compound  space group  case  method  remark  result
manganese mononitride (MnN)  I4/m  (110) slab, 5.3 Å film  LDA  -  mean density of states in a window of roughly ±0.2 eV centred on EF 0.927 states/eV per atom
In4P3As  P3m1  (11-20) surface, 10.5 Å film  HISS  -  VBM depth below vacuum 5.8 eV
TaMo  -  (001) slab, about 11 Å thick ({110} on the underlying cubic axes), with W for the outermost Ta  HSE06  -  workfunction 4.7 eV
RuRh₂Co₂  P3m1  Fe_Co (next to 12 Co), 25% Fe  optB88-vdW  -  mean density of states in a window of roughly ±0.4 eV centred on EF 1.400 states/eV per atom; spin polarisation of the electronic states near the Fermi level -8.62 %; net spin magnetization integrated over the cell 7.138 Bohr magnetons; max. atomic spin moment ms 2.525 Bohr magnetons
YSc₆Se₇S  P1  close pair  LDA  doubtful: it includes the strain energy of another functional's geometry  pair interaction energy E_int (negative values indicate attraction) 0.277 eV
LaCuO3  R-3c  V substituting for La, 1 in 8  r2SCAN  -  mean density of states in a window of roughly ±0.4 eV centred on EF 0.269 states/eV per atom
Zr₂TiGaC  Cmcm  -  r2SCAN  -  mass per unit volume 6.215 g/cm3; avg. NN distance rNN 2.340 angstrom; lattice parameter a 3.338 angstrom; b 11.66 angstrom; c lattice constant 8.571 angstrom; average nearest-neighbor distance around Ti (CN = 2) 2.217 angstrom
Hf₂WTiO₈  Immm  -  HSE06  -  net spin moment 0.2 μB per atom
InSeF  C2/m  -  r2SCAN+D3(BJ)  -  formation energy -1.6 eV per atom
(110)-oriented Y₅Ru₄Ni surface  P4/mmm  9.5 Å film  HISS  doubtful  mean density of states in a window of roughly ±0.2 eV centred on EF 0.590 states/eV per atom
KRhSe2  P-3m1  (11-20) surface, 9.6 Å film  WC  doubtful: it includes the strain energy of another functional's geometry  specific surface energy 0.8 J/m^2
Hf₆RhSn₂  P6̄2m  Nb_Hf (13-fold site), 1 in 18  BLYP  -  mean density of states in a window of roughly ±0.4 eV centred on EF 0.840 states/eV per atom
Hf₃SnS₄Se₄  P3m1  Sb_S (site 2 of 4), 1 in 12  DD-r2SCANH  -  theoretical electronic gap between occupied and empty levels 0.000 eV
Nb₂IrSi₂  C2/m  neutral V_Ir, 30-atom cell  PBEsol  -  mean density of states in a window of roughly ±0.4 eV centred on EF 0.500 states/eV per atom
RbCrVCl6  P312  -  PBEsol  -  atomic volume 27 Å3/atom
Sr₂NiSi₃  Pmm2  Co_Ni, 1 in 4  r2SCAN+rVV10  -  mean density of states in a window of roughly ±0.4 eV centred on EF 0.415 states/eV per atom
hexagonal niobium diboride  -  Ni_Nb, 1 in 8  PBEsol  doubtful  substitution energy 2.5 eV
(001)-oriented NaMoF₆ surface  Fm3̄m  4.2 Å film  SOGGA  -  net spin moment 0.1 μB per atom
B3N2As  I-4m2  (100) surface, 8.5 Å film  PBEsol+D3(BJ)  doubtful: it includes the strain energy of another functional's geometry  specific surface energy 0.9 J/m^2
Sc₂TiVO₆  R3  neutral Vac_Sc (site 2 of 2), 40-atom cell, from the pure elements  LDA  not the ground state; doubtful: it includes the strain energy of another functional's geometry  formation energy E_f 4.9 eV
MnNi14As  P4/mmm  neutral Ni vacancy (site 3 of 5), 32-atom cell, from the pure elements  r2SCAN  -  formation energy E_f 1.7 eV
Ti2W  P21/m  -  r2SCAN  -  minimum nearest-neighbour distance 2.681 angstrom
InAl₂B₂As₅  R3m  -  PET-OMAD-S+D3(BJ) (machine-learned potential)  without LO-TO splitting  maximum zone-center phonon frequency (no LO-TO splitting) 634 1/cm
(110)-oriented V₃Ir surface  Fm3̄m  4.2 Å film  HSE06  doubtful: it includes the strain energy of another functional's geometry  specific surface energy 2.9 J/m^2